At the HSE06 level, C on N's site next to C on N's site in wurtzite AlN in P63mc (charge +3, spin 1/2, about Cs symmetry, nucleus: Al with 3 N at 1.85 Å and 1 C at 2.24 Å, 3.15 Å from the atom with the most spin, mean of 2 alike) shows a ²⁷Al C_Q of 20.2 MHz, an EFG asymmetry (V_xx − V_yy)/V_zz of 0.05, a ∫(ρ↑ − ρ↓) dV over the atom's Voronoi cell of 0.021 electrons, an atomic s spin population ρ_s (PAW sphere) of 0.001 electrons, a p-orbital spin population in the atom's PAW sphere of 0.005 electrons and a d contribution to the site's PAW-sphere spin magnetisation of 0.003 electrons.
According to DD-PBE0 on HSE06 geometries, Hf incorporated on the Al sublattice complexed with an Al vacancy defect in theta-alumina (charge -1, spin 1/2, on the Al site with 4 O at a mean 1.77 Å and the Al site with 6 O at a mean 1.93 Å, about Cs symmetry, nucleus: Al with 6 O at 1.80 to 2.08 Å, part of the defect, 6.32 Å from the atom with the most spin) has a ²⁷Al C_Q of -11.1 MHz and a ∫(ρ↑ − ρ↓) dV over the atom's Voronoi cell of 0.000 electrons.